Compound	Space group	Theory	Result
alpha′H-Ca2SiO4	Pnma	r2SCAN	average Bader volume of Ca 12.1 Å^3; average Bader volume of Si 2.8 Å^3; average Bader volume of O 16.0 Å^3
Rb2SrNpO4	P2/m	r²SCAN+U	average Bader volume of Rb 24.7 Å^3; average Bader volume of Sr 17.1 Å^3; average Bader volume of Np 17.4 Å^3; average Bader volume of O 16.5 Å^3
intermetallic MgPdIn₃	P2₁/c, #14	r2SCAN	average Bader volume of Mg 6.5 Å^3; average Bader volume of Pd 24.2 Å^3; average Bader volume of In 24.9 Å^3
intermetallic NiRh₂Ir₂	Immm, #71	r2SCAN	average Bader volume of Ni 9.7 Å^3; average Bader volume of Rh 13.3 Å^3; average Bader volume of Ir 15.2 Å^3
NaTlCeS3	P21/m	r²SCAN+rVV10	average Bader volume of Na 9.8 Å^3; average Bader volume of Tl 28.9 Å^3; average Bader volume of Ce 18.7 Å^3; average Bader volume of S 31.3 Å^3
hafnium zirconium oxide (HfZr₄O)	C2/c, #15	r2SCAN	average Bader volume of Hf 26.4 Å^3; average Bader volume of Zr 20.4 Å^3; average Bader volume of O 10.2 Å^3
gold indium telluride (Au₂InTe₄)	I4₁/amd, #141	r²SCAN+rVV10	average Bader volume of Au 24.0 Å^3; average Bader volume of In 26.4 Å^3; average Bader volume of Te 35.6 Å^3
intermetallic La₃Al	Pm3̄m, #221	r2SCAN	average Bader volume of La 29.2 Å^3; average Bader volume of Al 36.3 Å^3
ordered SrSn₀.₅Ge₀.₅	Amm2, #38	r2SCAN	average Bader volume of Sr 22.2 Å^3; average Bader volume of Sn 43.3 Å^3; average Bader volume of Ge 39.8 Å^3
lanthanum silver nitride (La₄Ag₂N)	C2/m, #12	r2SCAN	average Bader volume of La 27.2 Å^3; average Bader volume of Ag 32.6 Å^3; average Bader volume of N 15.5 Å^3
francium strontium bismuth antimonide (Fr₂Sr₂BiSb)	P4mm, #99	r²SCAN+rVV10	average Bader volume of Fr 51.8 Å^3; average Bader volume of Sr 23.7 Å^3; average Bader volume of Bi 70.9 Å^3; average Bader volume of Sb 68.9 Å^3
intermetallic LaAgGa	P6̄m2, #187	r2SCAN	average Bader volume of La 23.2 Å^3; average Bader volume of Ag 25.3 Å^3; average Bader volume of Ga 23.5 Å^3
lanthanum rhodium zinc arsenide (La₂Rh₄ZnAs₃)	P4̄m2, #115	r2SCAN	average Bader volume of La 20.6 Å^3; average Bader volume of Rh 18.8 Å^3; average Bader volume of Zn 13.1 Å^3; average Bader volume of As 18.0 Å^3
titanium vanadium silicide (TiV₄Si₃)	I4/mcm, #140	r2SCAN	average Bader volume of Ti 10.3 Å^3; average Bader volume of V 11.1 Å^3; average Bader volume of Si 17.4 Å^3
lanthanum copper gold silicide (La₂CuAu₃Si₄)	P4̄m2, #115	r2SCAN	average Bader volume of La 21.2 Å^3; average Bader volume of Cu 15.0 Å^3; average Bader volume of Au 23.7 Å^3; average Bader volume of Si 15.7 Å^3
intermetallic Co₃Cu₂Ga₈	Cmmm, #65	r2SCAN	average Bader volume of Co 12.9 Å^3; average Bader volume of Cu 14.1 Å^3; average Bader volume of Ga 14.6 Å^3
ordered Sr₀.₅Ca₁.₅Au	C2/m, #12	r2SCAN	average Bader volume of Sr 22.4 Å^3; average Bader volume of Ca 22.4 Å^3; average Bader volume of Au 51.1 Å^3
yttrium nickel germanide (Y₂NiGe₄)	Amm2, #38	r2SCAN	average Bader volume of Y 15.6 Å^3; average Bader volume of Ni 14.3 Å^3; average Bader volume of Ge 22.4 Å^3
intermetallic Ca₂Rh₂Zn₃Ga	Cm, #8	r2SCAN	average Bader volume of Ca 14.1 Å^3; average Bader volume of Rh 23.2 Å^3; average Bader volume of Zn 18.9 Å^3; average Bader volume of Ga 18.3 Å^3
intermetallic Y₅Ni₃	P6₃/mcm, #193	r2SCAN	average Bader volume of Y 18.9 Å^3; average Bader volume of Ni 28.1 Å^3
calcium aluminum tantalum oxide (CaAlTaO₅)	P2₁/c, #14	r2SCAN	average Bader volume of Ca 12.5 Å^3; average Bader volume of Al 3.5 Å^3; average Bader volume of Ta 8.8 Å^3; average Bader volume of O 15.2 Å^3
barium magnesium antimonide (BaMg₂Sb₂)	Pnma, #62	r²SCAN+rVV10	average Bader volume of Ba 30.7 Å^3; average Bader volume of Mg 7.6 Å^3; average Bader volume of Sb 55.4 Å^3
zirconium iridium silicide (Zr₂IrSi)	Amm2, #38	r2SCAN	average Bader volume of Zr 14.1 Å^3; average Bader volume of Ir 25.4 Å^3; average Bader volume of Si 20.5 Å^3
VBaO₃Cl	Pnma, #62	r2SCAN	average Bader volume of Ba 23.8 Å^3; average Bader volume of V 7.0 Å^3; average Bader volume of O 14.5 Å^3; average Bader volume of Cl 27.9 Å^3